Simulation summary

We ran WC on S1 Se3 W1 Zr1 [P3m1] (keeping the WMoSSe3 lattice) and found that its calculated electronic band gap is 0.00 eV.

We ran CHGNet 0.3.0 (machine-learned potential) on MgZnTe2 [P3m1] (+1.6% biaxial strain in the (0001) plane) and found that its strain energy per atom is 2.633 meV atom⁻¹ and its mean in-plane normal stress in the tension-positive convention is 0.799 GPa.

When Hg1 Pb1 Te2 [P3m1] is calculated with rVV10, the crystal density is 6.504 g cm⁻³, the mean nearest-neighbor separation is 2.958 Å, the a is 4.689 Å, the cell length c is 8.889 Å and the Te-site bond distance averaged over the first neighbor shell is 2.989 Å.

When Lu1 O3 Y1 [I4/mcm] is calculated with HSE06@PBE, the calculated electronic band gap is 4.55 eV.